Compound  Method  Valence offset (film less substrate) [eV]  Conduction offset (film less substrate) [eV]
R-3m GaGeTe(0001) on P43212 Cu2S(102)  r2SCAN+rVV10 with HSE06 band edges  0.12  -0.40